DFT results

According to DD-PBE0 on HSE06 geometries, the Mn-As pair (Mn_Ga–As_N) in Ga1 N1 (charge +2, spin 1, about C3v symmetry, nucleus: Ga with 3 N at 1.92 Å and 1 As at 2.32 Å, 3.8 Å from the atom with the most spin, mean of 3 alike) has a quadrupole coupling eQVzz/h of ⁶⁹Ga of 24.6 MHz and a net spin on the atom (in its Voronoi cell) of 0.004 electrons. At the DD-PBE0 on HSE06 geometries level, the Ca-Be pair (Ca_Ga–Be_Ga) in beta-Ga2O3 (charge -1, spin 1/2, on the Ga site with 4 O at a mean 1.84 Å and the Ga site with 6 O at a mean 2.00 Å, about C1 symmetry, nucleus: Ga with 4 O at 1.84 to 1.87 Å, 2.92 Å from the atom with the most spin) shows a quadrupole coupling eQVzz/h of ⁶⁹Ga of 21.7 MHz and a net spin on the atom (in its Voronoi cell) of -0.002 electrons.